Calculated properties

r²SCAN+D3(BJ)-ATM predicts that neutral interstitial H in InGaBP₃ (space group Cm) (36 atoms per supercell, pure elements as reference) has a defect formation energy of 0.63 eV.